TM run on MoO₆RbTe [P312] (remark: doubtful: it includes the strain energy of another functional's geometry) finished: formation enthalpy = -1.63 eV/atom
r2SCAN run on antiperovskite Ba3SnO [Pm-3m] finished: formation enthalpy = -1.64 eV/atom
optB88-vdW run on AgF₆FeK [C2] (remark: doubtful: it includes the strain energy of another functional's geometry) finished: formation enthalpy = -2.20 eV/atom
PBEsol run on Mg₉Si₅ [P6₃/m] finished: formation enthalpy = -0.13 eV/atom